Simulation summary

[r2SCAN] ScGe2SbS5 [Cm]: hole effective mass mh* harmonically averaged over directions = 0.277 m_0
[r2SCAN+D3(BJ)] Ra4As3PH4 [R3m]: hole effective mass mh* harmonically averaged over directions = 0.325 m_0
[TPSS] pseudocubic Si3P4 [P-43m]: hole effective mass mh* harmonically averaged over directions = 0.313 m_0
[optB88-vdW] Sc2Ga3N5 [Imm2]: hole effective mass mh* harmonically averaged over directions = 0.766 m_0
[r2SCAN] HgCd3S2Se2 [Pmm2]: hole effective mass mh* harmonically averaged over directions = 0.242 m_0
[PBEsol] Sr2Na2AsPO8 [Amm2]: hole effective mass mh* harmonically averaged over directions = 3.010 m_0
[LDA] AlInSSe2 [Cc]: hole effective mass mh* harmonically averaged over directions = 0.534 m_0, ΔE_mix vs. Cc Al2SSe2 and Cc In2SSe2 = 4.342 meV atom⁻¹
[PBEsol] Sr2WO5 [C2/c]: hole effective mass mh* harmonically averaged over directions = 1.893 m_0, arithmetic mean of the Voigt and Reuss shear moduli = 53.83 GPa, VRH Young's modulus = 131.8 GPa, isotropic Poisson ratio (VRH) = 0.224, longitudinal sound velocity vl (polycrystalline) = 4.902 km/s, transverse acoustic velocity vT in polycrystalline form = 2.923 km/s
[LMBJ] Hf2N2Se [P63/mmc]: hole effective mass mh* harmonically averaged over directions = 0.470 m_0
[r2SCAN] Al3GaAsSb3 [Pmm2]: hole effective mass mh* harmonically averaged over directions = 0.178 m_0, highest Gamma-point phonon wavenumber of the calculated cell = 347.3 cm⁻¹, ΔE_mix vs. Pmm2 Ga4AsSb3 and Pmm2 Al4AsSb3 = 11.67 meV atom⁻¹
[PBEsol] SrCa2PbSe4 [P2/m]: hole effective mass mh* harmonically averaged over directions = 0.690 m_0, arithmetic mean of the Voigt and Reuss shear moduli = 30.11 GPa, VRH Young's modulus = 75.37 GPa, highest Gamma-point phonon wavenumber of the calculated cell = 212.3 cm⁻¹, isotropic Poisson ratio (VRH) = 0.252, longitudinal sound velocity vl (polycrystalline) = 4.154 km/s
[r2SCAN+D3(BJ)-ATM] BaMgNa2V2O8 [P-3] (remark: doubtful): hole effective mass mh* harmonically averaged over directions = 6.060 m_0
[MS-PBEl] KSnFI2 [P21/m]: hole effective mass mh* harmonically averaged over directions = 1.120 m_0
[TM] InTlAl3Sb5 [Imm2]: hole effective mass mh* harmonically averaged over directions = 0.090 m_0
[vdW-DF] Cs2Ca2AsSb [P4mm] (remark: doubtful): hole effective mass mh* harmonically averaged over directions = 5.186 m_0
[r2SCAN+D3(BJ)] P2SSe2 [C2/m]: hole effective mass mh* harmonically averaged over directions = 0.289 m_0
[PBEsol] NaMgVO4 [Cmcm]: hole effective mass mh* harmonically averaged over directions = 2.666 m_0, arithmetic mean of the Voigt and Reuss shear moduli = 45.35 GPa, VRH Young's modulus = 116.9 GPa, isotropic Poisson ratio (VRH) = 0.289, longitudinal sound velocity vl (polycrystalline) = 6.863 km/s
[r2SCAN] Li2AuI [Fm-3m]: hole effective mass mh* harmonically averaged over directions = 0.144 m_0
[LDA] Sc2ZnSnO6 [R3]: hole effective mass mh* harmonically averaged over directions = 1.750 m_0
[r2SCAN] NaLi3Sr2S4 [Cm]: hole effective mass mh* harmonically averaged over directions = 0.774 m_0
[LDA] SnSc4Se7 [P-3m1]: hole effective mass mh* harmonically averaged over directions = 0.596 m_0, arithmetic mean of the Voigt and Reuss shear moduli = 21.49 GPa, VRH Young's modulus = 54.56 GPa, elastic stiffness c11 = 99.10 GPa, elastic stiffness c12 = 28.08 GPa
[r2SCAN] BiSeO [I4/mmm] (remark: doubtful: two programs disagree under PBEsol): hole effective mass mh* harmonically averaged over directions = 0.629 m_0
[EV93] HfZr2S3Se3 [P3m1]: hole effective mass mh* harmonically averaged over directions = 0.342 m_0
[PBEsol] CdInGaSe2Te2 [C2]: hole effective mass mh* harmonically averaged over directions = 0.197 m_0, arithmetic mean of the Voigt and Reuss shear moduli = 15.73 GPa, VRH Young's modulus = 40.23 GPa, isotropic Poisson ratio (VRH) = 0.279, longitudinal sound velocity vl (polycrystalline) = 3.032 km/s